Computed values

crystal & system & functional & remark & work function with the adsorbate [eV] \\
\hline
O(2×2)/Ru(0001) surface with hcp-site O at 1/4 ML coverage & reacted SiMe2Cl2 (split into C2H6ClSi (on O and Ru) and Cl (on Ru)), at a coverage of 0.99/nm² & r2SCAN on r2SCAN+rVV10 geometries & other products may be lower & 4.28 \\
pristine tungsten (110) substrate & reacted SiMe3Cl (split into C3H9Si (on W) and Cl (on W)), at a coverage of 0.88/nm² & r2SCAN on r2SCAN+rVV10 geometries & other products may be lower & 4.12 \\
pristine copper (111) substrate & reacted MoOCl4 (split into Cl3MoO (on Cu) and Cl (on Cu)), at a coverage of 1.14/nm² & r2SCAN on r2SCAN+rVV10 geometries & other products may be lower & 5.62 \\
pristine iridium (111) substrate & adsorbed product of the step Hf(NMe2)4 → Hf(NMe2)3* + NMe2*, at a coverage of 0.98/nm² & r2SCAN on r2SCAN+rVV10 geometries & the product may have lower forms & 3.29 \\
pristine C54 TiSi$_2$(001) & reacted SiH2Cl2 (split into SiH2 (on Si and Ti) and 2 × Cl (on Ti)), at a coverage of 0.64/nm² & r2SCAN on r2SCAN+rVV10 geometries & the thin slab distorts; the surface is metastable, as it has a lower form; other products may be lower & 4.45 \\
Mo(110)-(2×1) with 0.5 ML of O in threefold hollow sites & reacted HfCp(NMe2)3 (split into C9H17HfN2 (on Mo and O) and C2H6N (on Mo)), at a coverage of 0.89/nm² & r2SCAN on r2SCAN+rVV10 geometries & other products may be lower & 3.62 \\
NiAl(110) (clean surface) & reacted AsH3 (split into AsH (on Al and Ni) and 2 × H (on Ni)), at a coverage of 1.08/nm² & r2SCAN on r2SCAN+rVV10 geometries & other products may be lower & 4.48 \\
(111) surface of TiN with a full oxygen overlayer where the next nitrogen layer would lie and hydrogen on every third oxygen atom & adsorbed atomic Cl, at a coverage of 1.08/nm² & r2SCAN on r2SCAN+rVV10 geometries & an idealized termination; a bond of the surface opens & 3.96 \\
clean NiSi(010) (Pnma setting, b the shortest axis) & reacted TiCl4 (split into Cl3Ti (on Ni and Si) and Cl (on Si)), at a coverage of 0.89/nm² & r2SCAN on r2SCAN+rVV10 geometries & the thin slab distorts; the surface is metastable, as it has a lower form; other products may be lower & 4.99 \\
RuAl(110) (clean surface) & intact adsorbed Al(NMe2)3, at a coverage of 1.00/nm² & r2SCAN on r2SCAN+rVV10 geometries & - & 3.51 \\
pristine aluminum (111) substrate & intact adsorbed NH2, at a coverage of 0.91/nm² & r2SCAN on r2SCAN+rVV10 geometries & - & 3.69 \\